Calculated properties

Q: What does r²SCAN+D3(BJ) give for Nb₂TeSeS₂ in No. 6 (remark: doubtful: it includes the strain energy of another functional's geometry)?
A: The NbSeS–NbTeS mixing energy (R3m endmembers as reference) is -7.049 meV per atom.